β-PbO2, Ga_Pb center, sublattice concentration 1/8 | r2SCAN | lattice parameter a: 4.950 Å | lattice parameter c: 3.358 Å | mean dopant-site bond length (CN = 6): 2.021 Å | relative change in volume per atom: -3.311 %
Bi2RuCaO8 in P2/m, No. 10, N_O center (site 1 of 3), sublattice concentration 1/16 | r2SCAN | lattice parameter a: 4.846 Å | b-axis length: 6.764 Å | lattice parameter c: 4.890 Å | mean dopant-site bond length (CN = 3): 2.212 Å | relative change in volume per atom: -1.485 %
fluorite-type Al2Pt in Fm-3m, No. 225, Zn_Pt center, Zn doping level: 6.25% | r2SCAN | lattice parameter a: 5.906 Å | mean dopant-site bond length (CN = 8): 2.597 Å | relative change in volume per atom: 0.104 %
CsBr in P63/mmc, No. 194 | HSE06 | lattice parameter a: 5.059 Å | lattice parameter c: 8.891 Å | crystallographic density Dx: 3.586 g/cm3 | mean nearest-neighbour distance: 3.671 Å | minimum interatomic distance: 3.671 Å; vs experiment: CsBr (Pm-3m): density 4.43 g/cm³ (298 K)
WGe2 in I4/mmm, No. 139, Hf_W center, sublattice concentration 1/9 | r2SCAN | lattice parameter a: 3.338 Å | lattice parameter c: 8.247 Å | mean dopant-site bond length (CN = 10): 2.765 Å | relative change in volume per atom: 1.699 %
NiCo2Fe2 in I4mm, No. 107 | PBEsol | lattice parameter a: 2.457 Å | lattice parameter c: 17.72 Å | crystallographic density Dx: 8.950 g/cm3 | mean nearest-neighbour distance: 2.453 Å | minimum interatomic distance: 2.448 Å
NiBaSi in P4/nmm, No. 129 | r2SCAN | lattice parameter a: 4.039 Å | lattice parameter c: 9.977 Å | crystallographic density Dx: 4.573 g/cm3 | mean nearest-neighbour distance: 2.638 Å | minimum interatomic distance: 2.277 Å
TaHfSe2Te2 in Cm, No. 8 | r2SCAN+D3(BJ) | lattice parameter a: 14.56 Å | b-axis length: 3.704 Å | lattice parameter c: 6.437 Å | crystallographic density Dx: 8.230 g/cm3 | mean nearest-neighbour distance: 2.681 Å | lattice parameter β (conventional cell): 116.1 degrees